| Crystal | Symmetry | System | Theory | Result |
|---|---|---|---|---|
| NiPdAu7 | P-31m | - | EAM (force field) | shear modulus (Hill average) 33.02 GPa; Young's modulus (Hill average) 93.01 GPa; elastic constant C11 224.9 GPa; elastic constant C12 147.2 GPa; elastic constant C13 135.6 GPa; elastic constant C33 235.2 GPa |
| TaNbSi3C5 | P3m1 | +1% uniaxial strain along [1-100] | DFT-HSE06 | density of states within about 0.2 eV of the Fermi level 0.215 states/eV per atom |